Computed values

r2SCAN meta-GGA gives orthorhombic Dy5Ru2Te2 (dysprosium ruthenium telluride) [Cmcm] (temperature: 300) a 4-phonon to total scattering rate ratio τ_4ph⁻¹/τ_tot⁻¹ for heat-carrying modes at room temperature (r2SCAN) of 9 % and a r2SCAN BTE mean free path Λ50 at 50% thermal conductivity accumulation at room temperature of 8.2 nm.